{"formula": "isolated H⁰–Zr⁰ atom pair", "case": "ΔE = E_pair − ΣE_atom, lowest electronic state identified", "xc": "scalar-relativistic PBE0", "remark": "not checked against measurements", "two-body interaction energy at 0.25 Å separation [eV]": 529.1, "two-body interaction energy at 0.3 Å separation [eV]": 365.8, "two-body interaction energy at 0.35 Å separation [eV]": 265.0, "two-body interaction energy at 0.4 Å separation [eV]": 196.6, "two-body interaction energy at 0.45 Å separation [eV]": 147.3, "two-body interaction energy at 0.5 Å separation [eV]": 111.2}